{"compound": "Cu4 Fe1 Ga6 Mn1", "space_group": "#139", "method": "HSE", "net magnetic moment μ [μB per atom]": 0.4}
{"compound": "MgCd2CuO4", "space_group": "Cmmm", "method": "HSE", "net magnetic moment μ [μB per atom]": 0.1}
{"compound": "(11-20) Co1 Cu3 Ni1 surface", "space_group": "#160", "system": "film 5.0 angstroms in thickness", "method": "AM05", "net magnetic moment μ [μB per atom]": 0.4}
{"compound": "Ce1 Ge2 Rh2", "space_group": "#139", "method": "HSE", "remark": "doubtful", "net magnetic moment μ [μB per atom]": 0.2}
{"compound": "Ag1 As1 Li1 Mn1 Te4", "space_group": "#82", "method": "AM05", "net magnetic moment μ [μB per atom]": 0.5}
{"compound": "KLiRhF6", "space_group": "P312", "system": "(11-20) surface, 7.8 Å film", "method": "GGA-PBEsol", "net magnetic moment μ [μB per atom]": 0.1}
{"compound": "Fe1 Ni2 Pt1", "space_group": "#139", "method": "HSE", "net magnetic moment μ [μB per atom]": 1.3}
{"compound": "CaCo4As2", "space_group": "P42/mnm", "system": "(001) surface, 9.0 Å film", "method": "r²SCAN", "net magnetic moment μ [μB per atom]": 1.0}
{"compound": "(110) Al1 Ir1 Mn2 surface", "space_group": "#216", "system": "film 4.1 angstroms in thickness", "method": "r²SCAN", "net magnetic moment μ [μB per atom]": 2.2}
{"compound": "SmNi2Ge2", "space_group": "I4/mmm", "method": "GGA-PBEsol", "net magnetic moment μ [μB per atom]": 1.2}
{"compound": "(100) Cr1 S3 Th1 surface", "space_group": "#62", "system": "film 10.6 angstroms in thickness", "method": "GGA-PBEsol", "remark": "not the ground state", "net magnetic moment μ [μB per atom]": 0.7}
{"compound": "(001) Hf2 O8 Ti1 W1 surface", "space_group": "#71", "system": "film 10.1 angstroms in thickness", "method": "GGA-PBEsol", "net magnetic moment μ [μB per atom]": 0.1}
{"compound": "(110) Cr1 Ir5 surface", "space_group": "#123", "system": "film 5.7 angstroms in thickness", "method": "r2SCAN+rVV10", "net magnetic moment μ [μB per atom]": 0.3}
{"compound": "Gd1 P1 Pt1", "system": "(11-20)-cut slab, ~10 Å thick, outermost Gd replaced by Y", "method": "r²SCAN", "net magnetic moment μ [μB per atom]": 1.4}
{"compound": "Ag2 Cu2 O6 Te1", "system": "(010)-cut slab, ≈9-Å-thick layer with the outermost Cu substituted by Cr, indices in the ordered crystal's lattice basis", "method": "BEEF-vdW", "net magnetic moment μ [μB per atom]": 0.3}
{"compound": "Ge1 Te1 U1", "space_group": "#139", "method": "r²SCAN", "net magnetic moment μ [μB per atom]": 0.7}
{"compound": "(110) Co7 Rh3 surface", "space_group": "#38", "system": "film 7.8 angstroms in thickness", "method": "WC", "net magnetic moment μ [μB per atom]": 1.4}
{"compound": "Hf1 Mn2 P2", "system": "(100)-cut slab, ≈8-Å-thick layer with the outermost Mn substituted by Fe, indices in the ordered crystal's lattice basis", "method": "GGA-PBEsol", "net magnetic moment μ [μB per atom]": 0.1}
{"compound": "Hf1 Mn2 S8 Zr2", "space_group": "#12", "method": "HSE", "net magnetic moment μ [μB per atom]": 0.8}
{"compound": "(001) Al2 O7 V2 surface", "space_group": "#15", "system": "film 14.5 angstroms in thickness", "method": "GGA-PBEsol", "net magnetic moment μ [μB per atom]": 0.2}
{"compound": "Mn3Cu4Ge2", "system": "(10-10) film, about 12 Å thick (on the ordered crystal's own axes)", "method": "GGA-PBEsol", "net magnetic moment μ [μB per atom]": 1.1}
{"compound": "(110) Hf3 Ir2 Mn1 surface", "space_group": "#123", "system": "film 9.2 angstroms in thickness", "method": "r2SCAN+rVV10", "net magnetic moment μ [μB per atom]": 0.3}
{"compound": "Cu1 Ir1 O6 Sr2", "space_group": "#87", "method": "r²SCAN", "remark": "not the ground state", "net magnetic moment μ [μB per atom]": 0.4}
{"compound": "(110) Co5 Ga4 Mn1 surface", "space_group": "#123", "system": "film 6.0 angstroms in thickness", "method": "HSE", "net magnetic moment μ [μB per atom]": 1.1}
{"compound": "(100) Cu1 Fe2 Pd6 surface", "space_group": "#69", "system": "film 5.8 angstroms in thickness", "method": "HSE", "net magnetic moment μ [μB per atom]": 1.0}
{"compound": "TiVO4", "space_group": "P212121", "method": "WC", "net magnetic moment μ [μB per atom]": 0.2}
{"compound": "Cs1 Fe1 H4 Rb1", "space_group": "#119", "method": "HSE12s", "net magnetic moment μ [μB per atom]": 0.6}
{"compound": "(110) Fe1 Pd1 Rh1 surface", "space_group": "#129", "system": "film 3.8 angstroms in thickness", "method": "r²SCAN", "remark": "doubtful", "net magnetic moment μ [μB per atom]": 1.6}
{"compound": "KRbCo4Se4", "space_group": "Cmmm", "method": "PBEsol+SOC", "net magnetic moment μ [μB per atom]": 0.3}
{"compound": "Ag2 Al1 Cu9 Ni3", "space_group": "#8", "method": "GGA-PBEsol", "net magnetic moment μ [μB per atom]": 0.0}
{"compound": "CuFeSb", "system": "(100) film, about 8 Å thick, with Mn for the outermost Cu", "method": "GGA-PBEsol", "net magnetic moment μ [μB per atom]": 1.3}
{"compound": "Au3 Mn1", "system": "(100)-cut slab, ~8 Å thick, outermost Au replaced by Ag", "method": "HSE", "net magnetic moment μ [μB per atom]": 1.1}